DFT results

1. glassy HfSiO$_4$, reaction Hf-O + H2S → Hf-SH + H-O of one molecule with one Hf-O bond, transition-state structure, one representative bond of initial length 2.06 Å between the attacked Hf (bound to 6 O) and the departing O (bound to 3 Hf, at 111° and 115° to the bond): r2SCAN+rVV10 (remark: a learned potential made the glass; other bonds change too; the attacked bond doesn't fully break) net Bader charge of the hafnium atom under attack 2.66 e, Bader charge q(O) of the leaving atom -1.29 e, Bader effective charge of the S atom originating from the molecule -0.45 e, QTAIM charge of the transferred H atom 0.47 e